Q: What does LDA on PBEsol geometries give for random substitution of ruthenium by indium in Ru in P6<sub>3</sub>/mmc (12.0 defects per 100 lattice sites)?
A: The Fermi-level DOS per atom is 0.90 states/(eV atom).

Task: estimate the PBEsol result for random substitution of nickel by molybdenum in NiSi in Pnma (6.2 defects per 100 lattice sites, i.e. 12% of the Ni sublattice) (remark: a cell changed shape, which a film might not allow).
Answer: Fermi-level DOS per atom 0.33 states/(eV atom)

Q: What does r2SCAN give for a suspended (0001)-oriented film, 3.03 nm in thickness, of TaN in P-6m2 (21 atomic planes, top and bottom surfaces terminated by tantalum) (remark: magnetic here, unlike the bulk, perhaps spuriously; functionals differ widely on its moments; another spin state competes)?
A: The Fermi-level DOS per atom is 0.130 states/(eV atom).

Q: What does r2SCAN on PBEsol geometries give for random substitution of ruthenium by magnesium in RuAl in Pm-3m (11.8 defects per 100 lattice sites, i.e. 24% of the Ru sublattice)?
A: The Fermi-level DOS per atom is 0.31 states/(eV atom).

Q: What does LDA on PBEsol geometries give for O atoms dispersed at random in the lattice interstices of CoAl in Pm-3m (6.1 defects per 100 lattice sites, initialized ferromagnetically) (remark: the interstitials may not be on their most stable site; not fully relaxed)?
A: The Fermi-level DOS per atom is 0.44 states/(eV atom).

Q: What does LDA on PBEsol geometries give for random substitution of cobalt by silicon in Co<sub>2</sub>Si in Pnma (defect site fraction 12.0/100 overall, 18% on Co sites, spin-polarized with FM initial guess) (remark: any ferromagnetism of this host is weak, and may not be real; a cell changed shape, which a film might not allow)?
A: The Fermi-level DOS per atom is 0.69 states/(eV atom).

Task: estimate the PBEsol result for randomly placed P atoms on Al sites in Al3Sc in Pm-3m (5.8 per 100 lattice sites, or 8% of the Al sites).
Answer: Fermi-level DOS per atom 0.36 states/(eV atom)

Task: estimate the PBEsol + non-self-consistent spin-orbit coupling on rescaled r2SCAN geometries result for a suspended (101)-oriented film, 0.75 nm in thickness, of W<sub>2</sub>N in I4<sub>1</sub>/amd (12-atomic-layer slab, W-terminated on both sides, each cut 0.94 Å above the next N/W layer) (remark: functionals differ widely on its moments).
Answer: Fermi-level DOS per atom 0.567 states/(eV atom)